Computed values

According to LDA, antipolar orthorhombic Pbca HfO2 with cation fractions of 12.5% aluminum and 12.5% tantalum (cell and ions relaxed to zero stress, single Hf24Al4Ta4O64 SQS cell) (remark: not checked against measurements) has a shortest edge of the pseudocubic cell of 4.888 Å, a middle edge of the pseudocubic cell of 4.956 Å and a longest edge of the pseudocubic cell of 5.118 Å.